{"compound": "c-Si", "system": "C–B defect pair (Cᵢ–B_Si), N↑ − N↓ equivalent to 0 μB at q = +1 and 1 μB at q = 0", "method": "HISS", "mass-weighted atomic displacement between the relaxed +1 and 0 charge states [amu^½ Å]": 5.81, "largest atom displacement on changing charge state, +1/0 [angstrom]": 0.71}
{"compound": "ZB AsGa", "system": "Ir substituting for Ga, N↑ − N↓ equivalent to 2 μB at q = 0 and 3 μB at q = -1", "method": "r²SCAN", "remark": "the spin is unsure", "mass-weighted atomic displacement between the relaxed 0 and -1 charge states [amu^½ Å]": 2.18, "largest atom displacement on changing charge state, 0/-1 [angstrom]": 0.08}
{"compound": "tetragonal O₃SrTi", "system": "Cr substituting for Ti, N↑ − N↓ equivalent to 2 μB at q = 0 and 3 μB at q = -1", "method": "DD-r2SCAN", "remark": "depends on the cell's size; may include a distortion of the host itself", "mass-weighted atomic displacement between the relaxed 0 and -1 charge states [amu^½ Å]": 2.29, "largest atom displacement on changing charge state, 0/-1 [angstrom]": 0.14}
{"compound": "vacant O site near the junction of SiO₂ with the (001) surface of Si", "system": "distance to interface 2 = 3.1 Å, in a-SiO₂, Si coordination number 2", "method": "HSE", "remark": "one site in one model; one charge is only metastable; its rebonding leaves an atom further out short of a bond; the defect moves or rebonds away from this site; this method missed its lab check; includes rebonding", "ΔQ between the relaxed geometries of charge states 0 and -1 [amu^½ Å]": 11.2}